| Crystal | Space group | Theory | Result |
|---|---|---|---|
| C7H6Cl2N2O | P21/c | r2SCAN+rVV10 | nearest neighbours (H–N) 1.02 Å; nearest neighbours (C–H) 1.08 Å; nearest neighbours (C–O) 1.23 Å; nearest neighbours (C–C) 1.39 Å; nearest neighbours (C–Cl) 1.74 Å |
| YbBr2 | Pbcn | r2SCAN+rVV10 | nearest neighbours (Yb–Br) 2.87 Å |
| Al6MnRu5 | Immm | r2SCAN | nearest neighbours (Ru–Al) 2.51 Å; nearest neighbours (Mn–Al) 2.68 Å |
| RbKF2 | R-3m | r2SCAN | nearest neighbours (K–F) 2.69 Å; nearest neighbours (Rb–F) 2.79 Å |
| Sc4SeBr6 | Pbam | r2SCAN+rVV10 | nearest neighbours (Sc–Se) 2.54 Å; nearest neighbours (Sc–Br) 2.73 Å |
| Au2Ba5Ga2 | Cmce | r2SCAN | nearest neighbours (Ga–Ga) 2.48 Å; nearest neighbours (Ba–Au) 3.33 Å; nearest neighbours (Ba–Ga) 3.51 Å |
| AsAu5 | Amm2 | r2SCAN | nearest neighbours (Au–As) 2.85 Å; nearest neighbours (Au–Au) 2.87 Å |
| As2FeO6Sr2 | C2/m | r2SCAN+U | nearest neighbours (As–O) 1.72 Å; nearest neighbours (Fe–O) 2.04 Å; nearest neighbours (Sr–O) 2.41 Å |
| F3Ti | C2/c | r2SCAN+U | nearest neighbours (Ti–F) 1.93 Å |
| BSe2Th3 | C2/m | r2SCAN+rVV10 | nearest neighbours (Th–B) 2.72 Å; nearest neighbours (Th–Se) 2.93 Å |
| Bi2MgSc | R3m | r2SCAN+rVV10 | nearest neighbours (Sc–Bi) 2.99 Å; nearest neighbours (Mg–Bi) 3.04 Å |
| C11H11BrO2S | Cc | r2SCAN+rVV10 | nearest neighbours (C–H) 1.08 Å; nearest neighbours (C–C) 1.37 Å; nearest neighbours (C–O) 1.37 Å; nearest neighbours (O–S) 1.51 Å; nearest neighbours (C–Br) 1.91 Å |
| hexagonal O10P4 | - | r2SCAN+rVV10 | nearest neighbours (P–O) 1.44 Å |
| Zr2CSe | R-3m | r2SCAN | nearest neighbours (Zr–C) 2.34 Å; nearest neighbours (Zr–Se) 2.82 Å |
| Mg2CuIn2 | Ibam | r2SCAN | nearest neighbours (Mg–Cu) 2.71 Å; nearest neighbours (Cu–In) 2.72 Å |
| BCaO5Ru | C2/c | r2SCAN | nearest neighbours (B–O) 1.48 Å; nearest neighbours (Ru–O) 1.85 Å; nearest neighbours (Ca–O) 2.24 Å |